DFT results

HCHO* → HCO* + H* on acac-precovered Rh(111) (1.9 acac/nm²), 1.57 nm² cell, acac: acetylacetonate by harmonic transition-state theory on rev-vdW-DF2 (remark: this method missed its lab check on clean surfaces' barriers; any barrier to entering the layer is left out) → log10 γ (reaction probability per gas-phase collision with the surface, no blocking by the layer, 300 °C) 0.0